| compound | symmetry | theory | density of states N(E) averaged over approximately EF ± 0.4 eV [states/eV per atom] | ΔH_mix relative to Sc3Hf2N4 (R-3m) and Sc3Ti2N4 (R-3m) [meV/atom] |
|---|---|---|---|---|
| Sc6HfTi3N8 | Cm | DFT (r2SCAN) | 0.365 | 4.074 |